| Formula | Space group | Method | Valence spin splitting [meV] | Valence spin splitting coefficient α [eV Å] | Conduction spin splitting [meV] | Conduction spin splitting coefficient α [eV Å] |
|---|---|---|---|---|---|---|
| C₉H₁₄F₅PSe | P1̄ | r2SCAN + SOC | 0.00 | 0.00 | 0.00 | 0.00 |
| Pb₃Cs₄Cl₁₀ | I4/mmm | r2SCAN + SOC | 0.00 | 0.00 | 0.00 | 0.00 |